Computed values

* Ba4Sn2Bi5 [I4/mmm]: r2SCAN density 6.83 g/cm³, energy above competing phases 186 meV/atom, cohesive energy 3.02 eV/atom, states at Fermi level 0.57 per eV per atom
* Cd₄BeTe₅ [I4̄]: r²SCAN with independent particles and G0W0's gap, at long wavelengths long-wave birefringence by independent particles 0.012, long-wave refractive index by independent particles 2.62
* Sc₄AlN₃ [P6₃/mmc]: r2SCAN volume 13.8 Å³ per atom
* Y₆MgRh₂ [Immm]: r2SCAN root-mean-square Fermi velocity 1.57 10⁵ m/s, plasma frequency along a 1.98 eV, plasma frequency along b 1.16 eV, plasma frequency along c 1.44 eV
* Y₂Te₃ [Fddd]: HSE06 calculated least direct gap 1.17 eV, calculated band gap with spin-orbit coupling 0.85 eV
* chalcopyrite MgSiAs₂: strained cells' stresses (r²SCAN) longitudinal modulus, as AMSET was given it 109 GPa
* Ta₂Nb₂C₃ [C2/m]: Eliashberg theory (on r²SCAN's linear response, with PBEsol's spin-orbit correction) Sommerfeld coefficient γ in r2SCAN, with any correction for spin-orbit coupling 8.38 mJ/(mol K²), superconducting temperature by anisotropic Eliashberg theory in r2SCAN, with any correction for spin-orbit coupling 0.9 K, electron-phonon coupling λ 0.43, superconducting temperature by isotropic Eliashberg theory 0.8 K, London penetration depth without defects in r2SCAN, with any correction for spin-orbit coupling 56 nm, coherence length without defects 623 nm
* beta′-LiNiPO₄, (010) surface: r²SCAN+U surface energy 0.86 J/m²